Calculated properties

MgRuPdIn (space group F-43m), -0.8% biaxial strain in the (111) plane by LDA -> average volume per atom 15.1 Å³ per atom
orthorhombic SnGe2SiO8 (space group Immm, No. 71) by r2SCAN+rVV10 -> average volume per atom 9.6 Å³ per atom
tetragonal KLi2SbS4 (space group I-42m, No. 121) by GGA-PBEsol -> average volume per atom 23.3 Å³ per atom
CaZnO2 (space group Cmcm) by GGA-PBEsol -> average volume per atom 12.2 Å³ per atom